{"formula": "NiPt4Fe5", "sg": "No. 47", "xc": "EAM (force field)", "softest optical mode frequency at q = 0 (negative if unstable) [cm^-1]": 27.77}
{"formula": "Pb2Cd2SeTe3", "sg": "Pmm2", "xc": "PET-MAD-S 1.6 (machine-learned potential)", "softest optical mode frequency at q = 0 (negative if unstable) [cm^-1]": -32.62}
{"formula": "Ni4Fe3Co", "sg": "No. 123", "xc": "PET-OMat-S (machine-learned potential)", "softest optical mode frequency at q = 0 (negative if unstable) [cm^-1]": 82.54}
{"formula": "ULi2Se3", "sg": "No. 12", "xc": "SevenNet-0 (machine-learned potential)", "softest optical mode frequency at q = 0 (negative if unstable) [cm^-1]": 56.64}